Computed values

rocksalt RbBr (Fm-3m)
functional: r²SCAN's bands fitted to HSE06's (with spin-orbit coupling)
band gap of the bands used, in HSE06 with spin-orbit coupling: 5.27 eV

FeSi2 (Cmce)
functional: r²SCAN's bands fitted to HSE06's (with spin-orbit coupling)
band gap of the bands used, in HSE06 with spin-orbit coupling: 1.60 eV